First-principles data

Compound & Case & Theory & Remark & Adsorption energy with surface reaction, referenced to the gas-phase molecule (exothermic negative) [eV] \\
\hline
Si$_{2}$H$_{6}$ on clean Pd(111) & coverage 0.95 per nm², reacted: split into 2 × SiH (on Pd) and 4 × H (on Pd), 4 Si-H and 1 Si-Si bonds opened & rev-vdW-DF2 & the same calculation in r2SCAN+rVV10 missed its lab check & -5.28 \\